DFT results

Q: What does r2SCAN meta-GGA give for 6H-zinc sulfide(10-10) (4.4-Å-thick slab)?
A: The surface energy σ is 0.91 J/m².

Q: What does r2SCAN meta-GGA give for HgZnSSe(11-20) (R3m, #160) (16.3-Å-thick slab) (remark: doubtful: it includes the strain energy of another functional's geometry)?
A: The surface energy σ is 0.31 J/m².

Q: What does WC give for the (11-20) surface of PbSnSTe (R3m) (6.5 Å film)?
A: The surface energy σ is 0.50 J/m².

Q: What does DFT-LDA give for the (100) surface of Mg5S4Te (I-4m2) (8.3 Å film) (remark: doubtful: it includes the strain energy of another functional's geometry)?
A: The surface energy σ is 0.63 J/m².

Q: What does SevenNet-l3i5 (machine-learned potential) give for the (010) facet of TaNbC2 (tantalum niobium carbide) (C2/m, #12) (6.3-Å-thick slab)?
A: The surface energy σ is 2.47 J/m².

Task: estimate the DFT (PBEsol) result for the (100) surface of GeSiO4 (Cmmm) (12.1 Å film).
Answer: surface energy σ 1.26 J/m²

Q: What does DFT (PBE) give for the (101) facet of Rh-Pb compound RhPb2 (I4/mcm, #140) (11.0-Å-thick slab) (remark: doubtful: it includes the strain energy of another functional's geometry)?
A: The surface energy σ is 0.56 J/m².

Task: estimate the PW91 result for the (100) facet of K4IrO4 (potassium iridium oxide) (I4/m, #87) (15.6-Å-thick slab) (remark: doubtful: it includes the strain energy of another functional's geometry).
Answer: surface energy σ 0.55 J/m²

Q: What does DFT (PBEsol) give for the (010) facet of LaBa2TaO6 (lanthanum barium tantalum oxide) (C2/m, #12) (12.1-Å-thick slab)?
A: The surface energy σ is 1.08 J/m².

Task: estimate the DFT-LDA result for the (100) surface of NiCo2Si6 (Immm) (7.5 Å film) (remark: doubtful: it includes the strain energy of another functional's geometry).
Answer: surface energy σ 2.01 J/m²

Task: estimate the PET-OMAD-S (machine-learned potential) result for the (100) surface of HfVSi (P4/nmm) (7.2 Å film).
Answer: surface energy σ 2.62 J/m²

Q: What does optB88-vdW give for the (11-20) surface of AuGaTe2 (P3m1) (8.8 Å film) (remark: doubtful: it includes the strain energy of another functional's geometry)?
A: The surface energy σ is 0.05 J/m².

Task: estimate the DFT (PBE) result for zirconium disilicide(110) (Fddd, #70) (11.0-Å-thick slab).
Answer: surface energy σ 1.97 J/m²

Task: estimate the DFT (PBE) result for the (100) surface of Pd2GeSi (Pmn21) (7.0 Å film) (remark: doubtful: it includes the strain energy of another functional's geometry).
Answer: surface energy σ 1.33 J/m²

Q: What does MACE-MPA-0 (machine-learned potential) give for the (100) surface of Fe3CoNi3 (Imm2) (4.9 Å film)?
A: The surface energy σ is 2.36 J/m².

Q: What does DFT-LDA give for MnP-type palladium monogermanide(010) (Pnma, #62) (5.3-Å-thick slab) (remark: doubtful: it includes the strain energy of another functional's geometry)?
A: The surface energy σ is 1.36 J/m².